With r²SCAN+U, we obtain for Na3Mn3GeO8 (C2/m, no. 12) a germanium electric field gradient (Vzz) of 10.0 ×10²¹ V/m², a Ge quadrupolar asymmetry parameter ηQ of 0.28, a size of the Ge NMR quadrupolar coupling CQ of 47.5 MHz and a Ge NQR frequency ν_NQR (highest line) of 7.87 MHz.